Compound, System, Theory, Remark, Electric quadrupole coupling constant C_Q of the O-17 nucleus [MHz], Asymmetry η_Q of the quadrupole coupling tensor
a-InGaZnO4, "O atom (bonded to 3 In; 2.87 Å from the defect) at interstitial H (charge -1; as H on metal; nearest metals Ga at 1.7 Å, Zn at 1.8 Å, Ga at 2.9 Å, Zn at 2.9 Å and Ga at 3.2 Å)", DFT-r2SCAN, such values missed their lab check; a learned potential made the glass; usually not the lowest form at this charge, 4.89, 0.18